Simulation summary

In4 S1 Se2 Te1 in #6
functional: PBE+D3(BJ)
remark: without LO-TO splitting
highest optical phonon frequency at Γ: 272 cm⁻¹

Al1 Mn1 Ni1 Si1 in #216
functional: MACE-MPA-0 (machine-learned potential)
remark: without LO-TO splitting
highest optical phonon frequency at Γ: 311 cm⁻¹

Cd2 S3 Te1 Zn2 in #156
functional: PBEsol
remark: without LO-TO splitting
highest optical phonon frequency at Γ: 321 cm⁻¹

Mo1 Si2 Ti1 in #31
functional: SevenNet-l3i5 (machine-learned potential)
remark: without LO-TO splitting
highest optical phonon frequency at Γ: 421 cm⁻¹

C1 O1 Zr2 in #166
functional: SevenNet-0 (machine-learned potential)
remark: without LO-TO splitting
highest optical phonon frequency at Γ: 451 cm⁻¹

As1 K2 Sb1 Sn2 in #156
functional: MACE-MPA-0+D3(BJ) (machine-learned potential)
remark: without LO-TO splitting
highest optical phonon frequency at Γ: 186 cm⁻¹

Ge1 S1 Sn1 Te1 in #160
functional: PET-OMAD-S (machine-learned potential)
remark: without LO-TO splitting
highest optical phonon frequency at Γ: 202 cm⁻¹

Fe3PtPd2 in P4/mmm
functional: PET-OMat-S (machine-learned potential)
remark: without LO-TO splitting
highest optical phonon frequency at Γ: 241 cm⁻¹